Calculated properties

Crystal & System & Theory & Remark & Isotropic ⁶⁹Ga hyperfine coupling [MHz] & Principal ⁶⁹Ga hyperfine value (smallest in size) [MHz] & Principal ⁶⁹Ga hyperfine value (middle in size) [MHz] & Principal ⁶⁹Ga hyperfine value (largest in size) [MHz] \\
\hline
amorphous form of Ga$_2$O$_3$ & Ga atom (neighbours O at 1.87, 1.89, 1.91, 1.95 and 1.96 Å; nearest metal Ga at 2.89 Å; 2.53 Å from the defect) at interstitial H (charge 0; as unbonded H; nearest metals Ga at 2.4 Å, Ga at 2.4 Å, Ga at 2.5 Å, Ga at 2.7 Å and Ga at 3.0 Å) & LAK on r2SCAN geometries & a learned potential made the glass; the isotropic part lacks core polarization; this form is never the stable one in HSE06 & -34.4 & -33.5 & -33.9 & -35.7 \\
low-density a-InGaZnO$_4$ (ρ = 5.24 g/cm³) & Ga atom (neighbours O at 1.87, 1.90, 1.90, 1.94 and 1.98 Å; nearest metal Ga at 2.69 Å; 4.98 Å from the defect) at an O vacancy holding one H (charge 0; as H on metal; the missing O was bonded to 1 In, 1 Ga and 1 Zn; nearest metals Ga at 1.9 Å, Zn at 2.3 Å, In at 2.3 Å, Zn at 2.7 Å and In at 3.2 Å) & LAK on r2SCAN geometries & not checked against measurements; a learned potential made the glass; it may ionize in a larger cell; the isotropic part lacks core polarization; this form is never the stable one in HSE06 & 70.3 & 67.2 & 67.5 & 76.2 \\
a-GaZnO (Ga:Zn = 5:1) & Ga atom (neighbours O at 1.85, 1.86, 1.86 and 1.87 Å; nearest metal Ga at 3.11 Å; 1.67 Å from the defect) at an O vacancy (charge +1; the missing O was bonded to 2 Ga and 1 Zn; nearest metals Ga at 1.7 Å, Ga at 2.5 Å, Zn at 2.8 Å, Ga at 3.4 Å and Ga at 3.6 Å) & LAK on r2SCAN geometries & not checked against measurements; a learned potential made the glass; it may ionize in a larger cell; the isotropic part lacks core polarization; this form is never the stable one in HSE06 & 235 & 229 & 230 & 246 \\
a-GaZnO (Ga:Zn = 1:1) & Ga atom (neighbours O at 1.82, 1.82 and 1.87 Å; nearest metal Zn at 2.71 Å; 1.87 Å from the defect) at an O vacancy (charge +1; the missing O was bonded to 2 Ga and 1 Zn; nearest metals Ga at 1.9 Å, Zn at 2.2 Å, Ga at 2.9 Å, Ga at 3.0 Å and Ga at 3.6 Å) & LAK on r2SCAN geometries & not checked against measurements; a learned potential made the glass; the isotropic part lacks core polarization; this form is never the stable one in HSE06 & 721 & 665 & 666 & 832 \\